First-principles data

crystal  space group  case  method  remark  result
Y<sub>2</sub>GaSnGe  P2<sub>1</sub>/m  neutral Y vacancy defect, 30-atom cell  rev-vdW-DF2  -  N(E) within ~0.4 eV of E<sub>F</sub> 0.585 states/eV per atom
Li<sub>3</sub>Zn<sub>5</sub>Ag<sub>6</sub>  Amm2  -  r2SCAN  -  formation enthalpy -0.1 eV/atom
Na<sub>3</sub>AlAs<sub>2</sub>  Ibam  neutral As vacancy defect, 48-atom cell  HLE16  doubtful  calculated largest E<sub>g</sub> near the Fermi energy 0.811 eV
Ba<sub>2</sub>CuF<sub>6</sub>  Cmce  neutral F vacancy defect (3-fold site), 36-atom cell  r2SCAN+rVV10  -  cell spin magnetic moment 3 Bohr magnetons; max. atomic spin moment m<sub>s</sub> 0.696 Bohr magnetons
VNb<sub>2</sub>TaO<sub>8</sub> (010) surface  Imm2  6.8 Å film  PBEsol+DMFT  not the ground state  largest screened d-shell local moment in the paramagnetic phase 2.895 Bohr magnetons; maximum instantaneous local moment of a d shell 2.987 Bohr magnetons
Ag<sub>6</sub>Sn<sub>5</sub>  C2/m  neutral Ag vacancy defect (12-fold site), 33-atom cell, Ag-rich  TM  doubtful: it includes the strain energy of another functional's geometry  defect formation energy 0.9 eV
ordered PtNi<sub>2</sub>Al<sub>2.75</sub>Ga<sub>0.25</sub>  I4/mmm  -  HISS  -  N(E) within ~0.4 eV of E<sub>F</sub> 0.281 states/eV per atom
InAlSe<sub>3</sub>  -  As-on-Se substitution (next to 3 Al) in a sheet, 4.76% As  r2SCAN  -  thickness between the outermost atoms 6.650 Å; doped-site bond distance d<sub>avg</sub>, averaged over the 3 nearest neighbours 2.427 Å; areal strain based on area per atom -1.008 %
CoNiZnGe (110) surface  F-43m  4.0 Å film  PBEsol  -  surface energy per unit area 1.4 J/m^2
NaLiScSbS<sub>4</sub>  P2/m  -  TM  -  hole effective mass (harmonic mean over directions) 0.320 m₀; enthalpy of mixing ΔH<sub>mix</sub> from the P2/m end members Na<sub>2</sub>ScSbS<sub>4</sub> and Li<sub>2</sub>ScSbS<sub>4</sub> 0.284 meV atom⁻¹
Zr<sub>5</sub>FeSb<sub>3</sub>  P6<sub>3</sub>/mcm  Mn-on-Fe substitution, 1 in 4  PBEsol+DMFT  -  largest screened d-shell local moment in the paramagnetic phase 1.304 Bohr magnetons; maximum instantaneous local moment of a d shell 2.294 Bohr magnetons
Ba<sub>4</sub>PdSeI<sub>2</sub>  P2/m  neutral Se-on-Pd antisite, 32-atom cell  r2SCAN  -  mean outward relaxation of the nearest neighbours around the defect 0.084 Å; largest displacement of a host atom 0.184 Å
ordered Hg<sub>0.5</sub>Zn<sub>0.5</sub>S  Pna2<sub>1</sub>  As-on-S substitution (site 1 of 2), 1 in 16  optB88-vdW  -  calculated largest E<sub>g</sub> near the Fermi energy 0.612 eV; calculated E<sub>LUMO</sub> − E<sub>HOMO</sub> 0.000 eV
ordered Hf<sub>0.5</sub>Zr<sub>2.5</sub>GaO  Amm2  -  PBEsol  -  formation enthalpy -1.4 eV/atom
Sr<sub>4</sub>RhAg  -  (010)-oriented slab, about 14 Å thick (on the ordered crystal's own axes)  WC  -  N(E) within ~0.2 eV of E<sub>F</sub> 0.678 states/eV per atom
BaCaMgAu2  I-4m2  Zn substituting for Mg, 1 in 5  HSE06  -  N(E) within ~0.4 eV of E<sub>F</sub> 0.518 states/eV per atom
Pt3SSe3Te2  Cm  -  SG4  doubtful: it includes the strain energy of another functional's geometry  formation enthalpy -0.4 eV/atom
ordered LiAl<sub>0.5</sub>Ga<sub>0.5</sub>Te<sub>2</sub>  I-4  -  PET-MAD-S 1.6 (machine-learned potential)  -  cell volume per atom 30 A^3/atom
In<sub>5</sub>GaN<sub>6</sub>  R3  C-on-N substitution (site 4 of 4), 1 in 12  MACE-MPA-0+D3(BJ) (machine-learned potential)  -  ΔE<sub>sub</sub> 2.1 eV
PdAu6  P4/mmm  Cd substituting for Au (10-fold site), 1 in 24  PET-OMAD-S (machine-learned potential)  -  ΔE<sub>sub</sub> -0.7 eV
PbO2  Pnma  Li substituting for Pb, 1 in 8  PBEsol  -  ΔE<sub>sub</sub> 3.8 eV
SO3  P21/c  Sb substituting for S, 1 in 8  HSE06+D3(BJ)  doubtful  calculated largest E<sub>g</sub> near the Fermi energy 2.195 eV
WTiSn<sub>2</sub>S<sub>8</sub>  C2/m  neutral S self-interstitial, 24-atom cell, from the pure elements  r2SCAN  doubtful: the cell's symmetry or starting geometry may have kept it from a lower structure  defect formation energy 2.7 eV
Ni<sub>2</sub>Mn<sub>3</sub>O<sub>8</sub>  C2/m  Fe-on-Ni substitution, 1 in 8  N12  doubtful: the moment doesn't fit the electron count, so bands are partly filled on this k-mesh  cell spin magnetic moment 17.77 Bohr magnetons; max. atomic spin moment m<sub>s</sub> 3.387 Bohr magnetons